DFT results

crystal & case & method & remark & leading-edge position of the O K-edge XAS at σ$_{abs}$ = 0.25 Mb [eV] & O K-edge XAS intensity-weighted average energy (IWAE, 528–548 eV) [eV] & O K-edge XANES peak energy (peak 1 of 4) [eV] & hν at the 2nd of 4 O K-edge absorption maxima [eV] & energy position of peak 3 of 4 in the O K-edge absorption spectrum [eV] & O K-edge XANES peak energy (peak 4 of 4) [eV] \\
\hline
InGaZnO$_{4}$ in a low-density amorphous state at 4.75 g/cm³ & O atom (neighbours Zn at 1.91 Å (which has 4 O), In at 2.07 Å (4 O), In at 2.20 Å (5 O); 2.87 Å from the defect) at an O vacancy (charge 0; the missing O was bonded to 3 In; nearest metals In at 1.8 Å, In at 1.9 Å, In at 2.3 Å, Ga at 3.2 Å and Zn at 3.6 Å), 1 eV broadening, energy scale calibrated to ZnO's measured peak & r²SCAN with half a core hole & such values missed their lab check; a learned potential made the glass & 530.19 & 538.25 & 531.1 & 534.6 & 538.5 & 544.3 \\